First-principles data

1. TaP2VO10 [Amm2, #38]: PBE (remark: doubtful: it includes the strain energy of another functional's geometry) enthalpy of formation -2.04 eV atom⁻¹
2. Ni3Ag3Sn2 [Pm]: PBE (remark: doubtful: it includes the strain energy of another functional's geometry) enthalpy of formation 0.11 eV atom⁻¹
3. TiHf3O8 [P-4m2, #115]: PBEsol enthalpy of formation -3.43 eV atom⁻¹
4. AlFeBi2O6 [C2/m, #12]: PBEsol enthalpy of formation -1.67 eV atom⁻¹
5. PbLiSc4 [P-6m2, #187]: PBEsol enthalpy of formation -0.09 eV atom⁻¹
6. Nb4As2O [P-6m2]: WC enthalpy of formation -0.75 eV atom⁻¹
7. AlVPbO4 [Cmce, #64]: PBE+U enthalpy of formation -2.48 eV atom⁻¹
8. Co2PtNi5 [P4/mmm]: PBEsol enthalpy of formation -0.01 eV atom⁻¹
9. SnHg3Se2Te2 [Pm]: rVV10 enthalpy of formation -0.14 eV atom⁻¹
10. Zn2SSe [I-42m, #121]: PBEsol enthalpy of formation -0.73 eV atom⁻¹
11. NiTi [P4/nmm, #129]: revPBE enthalpy of formation -0.29 eV atom⁻¹; vs expt.: NiTi (phase not stated): formation enthalpy -67 kJ/mol (298 K)
12. CoZrP [F-43m, #216]: PBE enthalpy of formation -1.00 eV atom⁻¹
13. W3Ru3P2 [Pm]: PET-OMat-S (machine-learned potential) enthalpy of formation -0.07 eV atom⁻¹
14. ZnCd7Se8 [P3m1, #156]: PBEsol enthalpy of formation -0.56 eV atom⁻¹
15. ThSbTe [P4/nmm, #129]: AM05 enthalpy of formation -1.06 eV atom⁻¹
16. zinc-blende SiGe [F-43m, #216]: r2SCAN+rVV10 enthalpy of formation 0.02 eV atom⁻¹